{"formula": "MgO(100) (clean surface)", "case": "surface Mg atom (bonded to 5 O; 2.2 Å below the adsorbate-free surface's top heavy atom) beside intact adsorbed ZrCp(NMe2)3, θ = 0.71 nm⁻²", "xc": "r²SCAN ΔSCF on r²SCAN+rVV10 geometries", "remark": "its lab check passed, but had no case like this; a bond of the surface opens", "Mg 2p3/2 binding energy shift relative to the substrate peak [eV]": 0.28, "Mg 2p3/2 initial-state shift vs. the substrate line [eV]": 0.35, "final-state relaxation term in BE(Mg 2p3/2) − BE(substrate Mg 2p3/2) [eV]": -0.07}